We ran PBE on the PdNiGe2 (010) surface (P2_1/m) (7.0 Å film) and found that its γ_surf is 1.22 J/m2.
We ran PET-OMat-S (machine-learned potential) on the WMoGeSi3 (010) surface (Amm2) (9.1 Å film) and found that its γ_surf is 1.83 J/m2.